Calculated properties

| formula | system | functional | remark | shortest edge length of the pseudo-cubic unit cell [angstrom] | intermediate pseudocubic lattice constant [angstrom] | maximum pseudocubic lattice parameter [angstrom] |
|---|---|---|---|---|---|---|
| Pbcn-phase HfO2 with In substituting 6.25% of the cations, compensated by O vacancies at 1.56% of O sites | σ = 0, single SQS configuration, Hf30In2O63 | r²SCAN+rVV10 | not checked against measurements | 4.919 | 5.209 | 5.693 |
| tetragonal (P42/nmc) phase of ZrO2 doped with Zn on 3.12% of cation sites, with 1.56% of the O sites vacant for charge compensation | epitaxially strained to the (001) plane of the polar phase at 0% biaxial strain, in its own lowest-energy orientation, single Zr31ZnO63 SQS | DFT (LDA) | not checked against measurements | 5.014 | 5.023 | 5.206 |